Calculated properties

| Compound | Symmetry | Case | Functional | D(E) averaged from about 0.2 eV below to about 0.2 eV above E_F [states/eV per atom] |
|---|---|---|---|---|
| Sn3NiCo2 | C2/m, monoclinic | with the lattice vectors of Co2NiAl3 | r²SCAN | 0.487 |